Computed values

| Compound | System | Functional | Remark | E_ads of the molecule (negative = bound) [eV] |
|---|---|---|---|---|
| bare TiN(100) surface | H2O adsorbed on a full inhibitor layer of acetylacetone (enol) (bound by Hacac → C5H7O2* + ½ H2; 3.4 per nm²), simulation cell cross-section 1.78 nm² | RPBE//r²SCAN+rVV10 | r2SCAN+rVV10 missed its lab check on layers' densities and losses | -0.20 |
| a-SiO2 (4.1 OH/nm²) | bis(ethylcyclopentadienyl)ruthenium adsorbed on a full inhibitor layer of acetic acid (bound by AcOH + OH* → C2H3O2* + H2O; 3.4 per nm²), simulation cell cross-section 1.45 nm² | r²SCAN+rVV10 | not checked against measurements; one patch of a glass that a learned potential made; the slab has a lower form | -0.81 |
| bare Mo(110) surface | Mo(CO)6 adsorbed on a full inhibitor layer of acetylacetone (enol) (bound by Hacac → C5H7O2* + ½ H2; 3.3 per nm²), less one molecule per cell,, simulation cell cross-section 1.54 nm² | optB88-vdW//r²SCAN+rVV10 | not checked against measurements | -0.64 |
| amorphous HfO2 with 6.7 OH per nm² | H2O adsorbed on a full inhibitor layer of hexafluoroacetylacetone (enol) (bound by Hhfac + OH* → C5HO2F6* + H2O; 2.5 per nm²), 1.19 nm² cell | rev-vdW-DF2//r²SCAN+rVV10 | r2SCAN+rVV10 missed its lab check on layers' densities and losses; one patch of a glass that a learned potential made | -0.70 |